DFT results

crystal & space group & system & functional & remark & result \\
\hline
InMgH$_5$ & #71 & - & DFT (PBEsol) & - & lowest optical phonon at the zone centre (negative if imaginary) -218.3 cm⁻¹ \\
PbZn$_3$CdO$_6$ & #160 & - & r2SCAN meta-GGA & - & volume 13.2 Å³ per atom \\
C$_{22}$H$_{12}$N$_2$O$_2$S & #2 & 0.5 GPa & r2SCAN+D3(BJ) & doubtful: the cell isn't fully relaxed & electron effective mass 4.51 electron masses \\
Ta$_2$Hf$_2$S$_5$Se$_3$ & #156 & 3 GPa & HSE06+D3(BJ) & - & calculated band gap 0.00 eV \\
Pt$_6$Sr$_2$Si & #12 & - & PET-OMat-S (machine-learned potential) & - & bulk modulus 127 GPa \\
Fe$_2$ZrSr$_3$O$_9$ & #123 & - & TM & - & magnetic moment 0.46 μB per atom \\
AuAgPt$_6$ & #123 & (001)-plane biaxial strain: +3% & r2SCAN-L & doubtful & energy relative to the unstrained cell 13.72 meV/atom \\
Cu$_2$Nb & #191 & - & r2SCAN meta-GGA & - & formation energy -0.02 eV per atom \\